First-principles data

When the reaction OH* + nPrCOOH → C4H7O2* + H2O (nPrCOOH = butanoic acid) on a-SiO2 slab with 4.1 surface OH per nm² (1.45 nm² cell) is calculated with optB88-vdW//r2SCAN+rVV10 (remark: r2SCAN+rVV10 missed its lab check on barriers; one patch of a glass that a learned potential made; the slab has a lower form), the barrier height measured from the adsorbed state is 1.14 eV and the ETS − E(separated reactants) is -0.35 eV.
We ran RPBE//r2SCAN+rVV10 on the etch step (*Si)GeH2Cl + HF(g) + H2O(g) → *SiH + GeH2ClF(g) + H2O(g) (HF breaking the last Ge-Si back bond, with H2O as the proton's relay) on Si(111):H with one H per top Si (1.15 nm² cell) (remark: r2SCAN+rVV10 missed its lab check on barriers) and found that its barrier height measured from the adsorbed state is 1.94 eV, its transition-state energy vs. reactants at infinite separation is 1.59 eV and its reverse barrier height referenced to the adsorbed products is 1.80 eV.